DFT results

We ran HSE06@PBE on trigonal ZnMg₂O₃ in P3̄m1 (-1% strain applied along the [0001] axis) and found that its computed lowest direct bandgap is 4.886 eV.
When rhombohedral NiCoSi₂As₂ in R3m is calculated with DFT-PBE, the lattice parameter a is 4.081 Å, the unit-cell parameter c is 18.54 Å, the density ρ is 6.027 g/cm^3 and the average distance from each atom to its closest neighbor is 2.386 Å.
When orthorhombic ZrSiO₄ in Cmmm is calculated with WC, the computed energy gap is 1.27 eV. As measured, ZrSiO4 (body-centred tetragonal, I41/amd) has a band gap of 6.5 eV (approximate).
When tetragonal ordered In₀.₅Al₀.₅N in I4̄2d is calculated with PET-MAD-S 1.6 (machine-learned potential), the E − E(Pmc21) is -2.11 meV atom⁻¹.
When Sn4GeC3 in P-43m is calculated with DFT-PBE, the density ρ is 6.269 g/cm^3, the average distance from each atom to its closest neighbor is 2.300 Å, the lattice parameter a is 5.367 Å and the ⟨d_NN⟩ (Sn site, 4-fold coordination) is 2.328 Å.
We ran DFT (r2SCAN) on rhombohedral ordered AlP₀.₅Sb₀.₅ in R3m ((0001)-plane biaxial strain: +1.6%, cell clamped out of plane) and found that its computed lowest direct bandgap is 0.745 eV.
We ran DFT-PBE on rhombohedral AlGaO₃ in R3m ((112̄0) plane strained biaxially by +0.8%) and found that its reciprocal of the direction-averaged inverse hole effective mass is 0.786 m_e, its E_strain is 1.277 meV atom⁻¹ and its average in-plane stress (tensile positive) is 2.583 GPa.
We ran RPBE on orthorhombic Ru₂Lu₂GeSi in Pmn2₁ and found that its density of states within about 0.4 eV of the Fermi energy is 0.655 states/eV per atom.
When orthorhombic CoBiO₂S in Pmm2 is calculated with DFT-PBEsol (remark: not the ground state), the magnetic moment per atom is 0.49 μB/atom.
When tetragonal Li₆SiWSe₈ in P4̄2m (in the Li₆SiWS₈ lattice) is calculated with DFT (r2SCAN), the computed energy gap is 0.00 eV.
We ran PBE+D3(BJ) on monoclinic SnZrS₄ in P2/m (1 GPa) and found that its V/N is 21.6 A^3/atom.
When LaBi2Pb in P4/mmm is calculated with DFT-PBEsol, the bulk modulus is 56 GPa.
When cubic PbSe in F4̄3m is calculated with PBE0, the computed lowest direct bandgap is 2.364 eV. Experiment gives PbSe (rocksalt, Fm-3m) a smallest direct gap of 0.29 eV (300 K, direct).
We ran DFT-PBEsol on monoclinic Zn₄Cd₃MgO₈ in Pm (+0.75% strain applied along the [001] axis) (remark: doubtful: the gap is so narrow that the bands may be inverted) and found that its reciprocal of the direction-averaged inverse hole effective mass is 0.274 m_e.
We ran MACE-MPA-0 (machine-learned potential) on orthorhombic VTaO₅ in Pmm2 ([010], [001] shear strain component = +4.5%) and found that its E_strain is 4.702 meV atom⁻¹ and its τ is 2.496 GPa.
We ran DFT (LDA) on trigonal PtHfSSe₃ in P3m1 and found that its density of states within about 0.2 eV of the Fermi energy is 0.117 states/eV per atom.